DFT results

Compound	Symmetry	Functional	Remark	Electron effective mass [m_e]
O₆Sc₂SnSr	R3	MGGAC	-	0.54
K2H2IBr3	P3m1	r2SCAN meta-GGA	-	0.45
Ga₂Na₂SSe₃	C2	AM05	-	0.24
As₄BeSn₂Zn	I4̄2m	HSE06 hybrid DFT	-	0.13
stannite copper cadmium germanium sulfide	-	r2SCAN meta-GGA	-	0.14
CrAlCl6	R-3	PBEsol+U+SOC	-	2.29
AlB₂GaP₄	Pm	DFT-LDA	doubtful	0.33
CuTe₂Y	I4̄2d	DFT (PBEsol)	-	1.01